{"compound": "WSeTe", "system": "2D sheet", "method": "r2SCAN", "electron affinity χ [eV]": 3.62}
{"compound": "Bi2S3", "system": "2D sheet, fixed Bi2Se3 cell", "method": "PBEsol", "electron affinity χ [eV]": 5.74}
{"compound": "InGaS2", "system": "2D sheet, fixed InGaSe2 cell", "method": "LDA", "remark": "doubtful", "electron affinity χ [eV]": 5.21}
{"compound": "HfZrS4", "system": "2D sheet, uniaxial strain of +3.6% parallel to the shortest primitive vector", "method": "HSE06@PBE", "electron affinity χ [eV]": 4.75}
{"compound": "HfSe2", "system": "2D sheet", "method": "revPBE", "electron affinity χ [eV]": 4.83}
{"compound": "TiPt2S2Se4", "system": "sheet", "method": "HSE06", "remark": "doubtful", "electron affinity χ [eV]": 4.68}
{"compound": "PtZrTiS6", "system": "2D sheet", "method": "PBE", "electron affinity χ [eV]": 5.23}
{"compound": "InGaSe2", "system": "2D sheet, +0.75% equibiaxial in-plane strain", "method": "HSE06+D3(BJ)", "remark": "doubtful", "electron affinity χ [eV]": 3.91}
{"compound": "In2Ga2SSe3", "system": "sheet, +0.75% biaxial strain in its plane", "method": "HSE06@PBE", "remark": "doubtful", "electron affinity χ [eV]": 3.96}
{"compound": "BiSb5Se9", "system": "sheet, +0.8% uniaxial strain in its plane, at right angles to a shortest lattice vector", "method": "HSE06@PBE", "electron affinity χ [eV]": 4.69}
{"compound": "SnGeSe4", "system": "sheet", "method": "PBE", "electron affinity χ [eV]": 5.44}
{"compound": "W2S3Se", "system": "2D sheet, ΔL/L0 = +1% along the in-plane direction orthogonal to a shortest lattice vector, other dimensions clamped", "method": "r2SCAN", "remark": "doubtful", "electron affinity χ [eV]": 3.59}